First-principles data

Sr4MoAlO8 in Cmmm, neutral Sr vacancy (site 1 of 2), 28-atom cell, from the pure elements; PBEsol; formation energy: 3.9 eV
Y3PdAuAgIn3 in P3, no. 143, neutral nitrogen at an interstitial site, 27-atom supercell, referenced to the pure elements; r2SCAN+D3(BJ); formation energy: -0.2 eV